Compound  Case  Functional  Remark  Segregation energy from a substitutional site in bulk NiSi (negative if bound) [eV]
MnP-type NiSi with Sb substituted on Si sites at the (110) twin boundary  Si substitutional site, 3.3 Å off the boundary plane, 1 solute/0.68 nm²  r²SCAN  not checked against measurements  0.08